First-principles data

a C vacancy with 3 N in place of 3 Si beside it near the interface of SiO2 on the polar faces of 4H-SiC (4H-SiC(0001) Si-face/SiO2, interface no. 1, 3.8 Å on the semiconductor side) was studied in hybrid DFT (HSE06) (remark: one site in one model; a broken-symmetry spin state; this method missed its lab check), where its isotropic C-13 hyperfine coupling of the atom with the most spin at charge state -2 equals 145.6 MHz.